ωB97M-V/SMD//B3LYP-D4 predicts that the second intermediate in the aqueous cleavage of the Si-F bond of Si(OH)3-F by water (helped by F⁻) (3 further explicit waters, etchant at 1 mol/L, associative path; at this point: adduct) has a Si-F Wiberg bond order (bond to the leaving group) of 0.47, an intrinsic atomic orbital charge on the central Si of 1.91 e and an intrinsic atomic orbital charge on the leaving F of -0.67 e. transition-state theory on r2SCAN+rVV10 gives the reaction O-H* + HfI4 → O-HfI3* + HI on TiN(111), with a full layer of O in the places of the next N, and H on one O in three (0.93 nm² cell, gas at 10 Pa) (remark: this method missed its lab check on sticking probabilities) a Arrhenius activation energy of the reaction from the adsorbed state (250 °C) of 0.58 eV, a log10 of the prefactor of the reaction from the adsorbed state in s⁻¹ (250 °C) of 12.2, a log10 of the rate constant of the reaction from the adsorbed state in s⁻¹ (250 °C) of 6.7, a log10 of the reverse rate constant in s⁻¹ (250 °C) of 8.1 and a log10 of the reaction probability per collision (250 °C) of 0.0. RPBE//r2SCAN+rVV10 predicts that the reaction 1/2 S2(g) → S(surface) on initially unpassivated nickel (100) surface with sulfur adsorbed to an areal density of 8.3 atoms/nm² (0.96 nm² cell) (remark: r2SCAN+rVV10 missed its lab check; its electronic state is in doubt) has a mean reaction energy (from zero up to this coverage) of -2.50 eV and a mean reaction energy (from 4.2 per nm² up to this coverage) of -2.03 eV. r2SCAN+rVV10 gives tetragonal (P4mm) PbTiO3(001) sandwiched between short-circuited Pt(001) electrodes (17 cation planes thick, ending in TiO2, fcc Pt strained to fit the film, abrupt single-domain model, with Nb in place of all the outermost cations at its top interface, polarized toward the top interface, planes counted from the interface that the polarization points away from) (remark: not checked against measurements) an out-of-plane polar cation-anion offset in cation plane 7 of 0.33 Å, an out-of-plane polar cation-anion offset in cation plane 8 of 0.46 Å, an out-of-plane polar cation-anion offset in cation plane 9 of 0.34 Å, an out-of-plane polar cation-anion offset in cation plane 10 of 0.46 Å, an out-of-plane polar cation-anion offset in cation plane 11 of 0.33 Å and an out-of-plane polar cation-anion offset in cation plane 12 of 0.46 Å.